DFT results

Q: What does DFT-PBEsol give for diamond cubic Si(0 0 1) surface (slab thickness 4.1 Å, H-passivated)?
A: The E_surf with the bulk solid and H₂ molecules as reference states is 0.483 J m⁻².

Q: What does PET-OMat-S (machine-learned potential) give for AlVC₂(11-20) surface [P6₃mc, hexagonal] (d_slab = 6.6 Å)?
A: The surface energy is 1.91 J m⁻².